compound; space group; case; method; smallest-magnitude principal value of the ¹³C hyperfine tensor [MHz]; A(¹³C) principal value (second largest in magnitude) [MHz]; largest-magnitude principal component of the carbon-13 HFC tensor [MHz]; core contribution to A_iso(¹³C) [MHz]
4H-CSi; -; Ca_Si defect, 4H polytype, charge -1, spin 1/2, on the quasi-cubic site of Si, about Cs symmetry, nucleus: C with 4 Si at 1.87 to 1.90 Å, 2.73 Å from the atom with the most spin, mean of 2 alike; DFT-HSE06; 10.0; 10.2; 29.2; -6.61
cubic diamond (C); -; Ag_C defect, charge -1, spin 1, about C3v symmetry, nucleus: C with 4 C at 1.47 to 1.56 Å, 2.64 Å from the atom with the most spin, mean of 3 alike; DFT-HSE06; -8.04; -8.89; -9.55; 1.01
α-quartz SiO2; P3221; C on Si's site next to interstitial Na, charge 0, spin 1/2, about C1 symmetry, nucleus: C with 3 O at 1.32 to 1.38 Å, part of the defect and with the most spin; DFT-HSE06; 396; 397; 612; -73.6
β-Ga2O3; C2/m; C on O's site next to C on O's site, charge +1, spin 1/2, on the O site with 3 Ga at a mean 1.91 Å and the O site with 3 Ga at a mean 1.91 Å, about Ci symmetry, nucleus: C with 1 C at 1.30 Å and 2 Ga at 1.97 to 2.13 Å, part of the defect and with the most spin, mean of 2 alike; DFT-HSE06; -28.4; -29.8; 43.4; -25.2